Simulation summary

Task: estimate the DFT (r2SCAN) result for Ni3O4 (I41/amd).
Answer: D(E) averaged from about 0.4 eV below to about 0.4 eV above E_F 0.603 states/eV per atom, spin polarization near the Fermi level 26.49 % and largest atomic spin magnetic moment 1.728 μ_B

Q: What does HSE06@PBE give for the ordered Cs0.5K0.5Br(11-20) surface (#166) (5.0 Å film)?
A: The calculated energy gap is 5.2 eV.

Q: What does DFT-PBE give for the monoclinic hafnium oxide(010) surface (10.3 Å film)?
A: The E_vac − E_CBM is 1.7 eV.
In the lab, HfO2 (phase not stated) shows an electron affinity of 2.7 eV.

Task: estimate the DFT-PBE result for FePd (iron palladium) (#187).
Answer: magnetization M 1.6 μB/atom
In experiments on FePd (disordered fcc, Fm-3m), the saturation moment per atom is 1.5 μB (298 K, atomically disordered).

Task: estimate the LAK result for Se substituting for P (next to 6 Os and 3 Zr) in ZrOsP (P31m) (1 in 9) (remark: doubtful: the average over energy may be far from the value at the Fermi level itself, and can even change the other way).
Answer: D(E) averaged from about 0.4 eV below to about 0.4 eV above E_F 0.411 states/eV per atom

Q: What does DFT-PBE give for ordered K0.5Na0.25Li0.25TaO3 (#38) (remark: doubtful)?
A: The electron band mass is 0.46 m_0.

Task: estimate the DFT-PBE result for a (001)-oriented surface of In (indium) (#139) (11.4 Å film).
Answer: mean NN distance 3.403 Å and film thickness measured between the outermost atomic centers 9.467 Å

Q: What does DFT-PBEsol give for a Cd atom occupying an Al lattice site (Cd_Al) in AlB2 (aluminum diboride) (#191) (1 in 8)?
A: The unit-cell edge length a is 3.027 Å, the c-axis lattice parameter is 3.332 Å, the avg. dopant–NN distance (12 neighbors) is 2.480 Å and the change in cell volume per atom is 4.065 %.